Computed values

Crystal & Symmetry & Case & Method & Remark & Result \\
\hline
orthorhombic InGaSSe(100) surface & Pmn2$_{1}$, no. 31 & t$_{film}$ = 9.7 Å & HLE16 & - & computed direct band gap 1.531 eV \\
tetragonal Zr$_{3}$Fe$_{2}$Cu(101) surface & P4/mmm, no. 123 & t$_{film}$ = 8.9 Å & DFT (PBEsol) & - & surface formation energy 2.31 J/m² \\
BaZrN$_{2}$ & - & slab model of the (100) surface, ~10 Å thick, outermost Ba replaced by Sr & sX-LDA & - & IP 3.43 eV \\
monoclinic In$_{7}$NP$_{6}$ & Cm, no. 8 & Si-for-P substitution (site 3 of 3), 1-in-12 replacement & DFT (r2SCAN) & - & substitution energy E$_{sub}$ 1.98 eV \\
monoclinic Zr$_{2}$VS$_{4}$Te$_{2}$ & Cm, no. 8 & - & rVV10 & - & density of electronic states g(E) within roughly 0.4 eV on either side of the Fermi level 0.474 states/eV per atom; spin polarization around the Fermi energy 61.94 %; largest single-site spin moment (m$_{max}$) 1.223 Bohr magnetons \\
ZrSn2O6 & P-31m & neutral Sn vacancy, 27-atom cell & DD-PBE0 & - & computed maximum gap around the Fermi energy 2.591 eV; computed HOMO-LUMO gap 0.000 eV; net spin magnetic moment per cell 4 Bohr magnetons; largest single-site spin moment (m$_{max}$) 0.426 Bohr magnetons \\
altaite (lead telluride) & - & Gd-for-Pb substitution, 1-in-16 replacement & DFT (r2SCAN) & doubtful & net spin magnetic moment per cell 7 Bohr magnetons; largest single-site spin moment (m$_{max}$) 6.757 Bohr magnetons \\
rhombohedral K$_{3}$InCl$_{6}$ & R-3, no. 148 & neutral vacant K site (site 2 of 2), periodic cell with 30 atoms & DFT (r2SCAN) & - & mean outward relaxation of the nearest neighbours around the defect 0.024 angstrom; maximum displacement of a host atom from its unrelaxed position 0.160 angstrom \\
In3AlAs2Sb2 & Fmm2 & neutral As-on-Al antisite, 32-atom cell, from the pure elements & DFT (LDA) & doubtful: it includes the strain energy of another functional's geometry & E$_{f}$ 1.67 eV \\
tetragonal WMo & P4/nmm, no. 129 & neutral interstitial H atom, W-rich environment, 32 atoms per supercell & DFT (LDA) & doubtful: it includes the strain energy of another functional's geometry & E$_{f}$ 0.18 eV \\
PdNi$_{2}$P & - & slab model of the (010) surface, about 8 Å thick, orientation given in the ordered crystal's axes, with rhodium in place of the outermost palladium & hybrid DFT (HSE06) & - & computed energy band gap 0.00 eV \\
Bi$_{2}$Sb$_{4}$SeTe$_{8}$ & - & neutral Se-on-Sb antisite defect (site 3 of 4) in a sheet, periodic cell with 30 atoms & r²SCAN+D3(BJ)-ATM & doubtful & vacuum work function 5.06 eV \\